| crystal | case | method | remark | onset of the O K-edge absorption (where the cross-section reaches 0.25 Mb) [eV] | centroid of the O K-edge absorption (over 528 to 548 eV) [eV] | peak energy of the O K-edge absorption (1st of 3 peaks) [eV] | peak energy of the O K-edge absorption (2nd of 3 peaks) [eV] | peak energy of the O K-edge absorption (3rd of 3 peaks) [eV] |
|---|---|---|---|---|---|---|---|---|
| glassy InGaZnO₄ | O atom (neighbours Ga at 1.95 Å (which has 4 O), In at 2.15 Å (5 O), In at 2.20 Å (5 O), In at 2.31 Å (5 O)), defect-free quenched configuration #1, spectral broadening 1 eV, measured ZnO peak used as the energy calibration standard | r2SCAN with a full core hole | such values missed their lab check; a learned potential made the glass | 532.15 | 538.49 | 533.6 | 541.7 | 545.6 |